Simulation summary

We ran r2SCAN meta-GGA on NaNCO (space group R3m) and found that its lowest zone-center optical phonon frequency (negative if imaginary) is 124.4 1/cm, its mean high-frequency relative permittivity is 2.139, its n_avg (long-wavelength limit, mean over directions) is 1.463 and its birefringence (ne − no) is 0.243. When it is measured, the refractive index is 1.627 (F5_1 type, at 589 nm, along c).

When TiCu (space group R-3m) is calculated with PET-OMAD-S (machine-learned potential), the lowest zone-center optical phonon frequency (negative if imaginary) is 110.1 1/cm.

We ran MACE-MPA-0 (machine-learned potential) on trigonal TiMoCN (space group P3m1) and found that its lowest zone-center optical phonon frequency (negative if imaginary) is 117.9 1/cm.

We ran SevenNet-0 (machine-learned potential) on cubic TiNi3 (space group Pm-3m) (on the lattice of FeNi3) and found that its lowest zone-center optical phonon frequency (negative if imaginary) is 187.7 1/cm.